First-principles data

Task: estimate the r2SCAN+rVV10 result for Fm-3m Pt(111) covered by Fm-3m Cu(111), lattice match 3.
Answer: ideal work of separation 4.02 J m⁻², shortest nearest-neighbour distance across the interface 2.45 Å and Φ(Cu) − Φ(Pt) -0.702 eV

Task: estimate the r2SCAN+rVV10 result for P63/mmc Ti(0001) on R-3m YOF(0001), fit 2 (remark: this method failed a lab check: work of separation).
Answer: ideal work of separation 0.915 J m⁻²

Task: estimate the r2SCAN+rVV10 result for Fm-3m ThSe(100) on Fm-3m Co2MnSn(100).
Answer: ideal work of separation 2.22 J m⁻², shortest nearest-neighbour distance across the interface 2.76 Å and Φ(ThSe) − Φ(Co2MnSn) -1.62 eV

Task: estimate the r2SCAN+rVV10 result for I4/mmm Ba3In2O6(001) covered by Pm-3m NbRh3(100) (remark: this method failed a lab check: work of separation).
Answer: ideal work of separation 1.84 J m⁻²

Task: estimate the r2SCAN+rVV10 result for R-3m RbLuO2(10-11) covered by F-43m ScAuSn(110), lattice match 2.
Answer: ideal work of separation 1.41 J m⁻², shortest nearest-neighbour distance across the interface 1.96 Å and interface dipole 4.83 eV

Q: What does r2SCAN+rVV10 give for R-3m Ba3P2O8(0001) covered by Fm-3m Ac(100) (remark: this method failed a lab check: work of separation)?
A: The ideal work of separation is 0.393 J m⁻².

Task: estimate the r2SCAN+rVV10 result for P-4m2 InGaAs2(100) [zincblende (110)] covered by Fm-3m Rb2PbCl6(110).
Answer: ideal work of separation 0.793 J m⁻², shortest nearest-neighbour distance across the interface 2.24 Å and interface dipole 1.00 eV

Q: What does r2SCAN+rVV10 give for Fm-3m MgSe(100) covered by P63cm GdInO3(10-10)?
A: The ideal work of separation is 0.812 J m⁻², the shortest nearest-neighbour distance across the interface is 1.96 Å and the interface dipole is -1.15 eV.